Simulation summary

Ag3Cu2Sc3 (P-62m)
functional: SevenNet-l3i5 (machine-learned potential)
remark: without LO-TO splitting
highest Γ-point phonon frequency: 216 cm^-1

Ba4Nb2O9 (P63/m)
functional: DFT (r2SCAN)
E_f: -3.20 eV per atom